Calculated properties

According to r2SCAN meta-GGA, ZnBeTe2 (I-42d) (temperature: 300) has a r2SCAN-BTE phonon thermal conductivity at 300 K, maximised over all directions of 16.28 W/mK, a lattice contribution to the thermal conductivity at 300 K (directional average, single isotope per element, r2SCAN + BTE) of 16.87 W/mK, a four-phonon scattering rate of heat-carrying phonons normalized to their total rate at 300 K (Boltzmann equation, r2SCAN functional) of 9.2 %, a phonon mean free path at 50% cumulative lattice thermal conductivity at 300 K (BTE, r2SCAN) of 181.2 nm, a r2SCAN phonon thermal conductivity in the a direction at 300 K from Boltzmann transport theory of 16.28 W/mK and a lattice thermal conductivity along the b axis at 300 K (BTE, r2SCAN) of 16.28 W/mK.
At the r2SCAN meta-GGA level, MgZn2(AsO4)2 (P21/c) shows a r2SCAN-BTE phonon thermal conductivity at 300 K, maximised over all directions of 2.68 W/mK.
At the r2SCAN+rVV10 level, In2TeSe4 (I4/m) shows a r2SCAN-BTE phonon thermal conductivity at 300 K, maximised over all directions of 3.94 W/mK and a lattice thermal conductivity relative to bulk for a grain size of 50 nm at 300 K (dispersion-corrected r2SCAN) of 52 %.
At the r2SCAN+rVV10 level, Li2ZnSnSe4 (Pc) shows a r2SCAN-BTE phonon thermal conductivity at 300 K, maximised over all directions of 5.30 W/mK.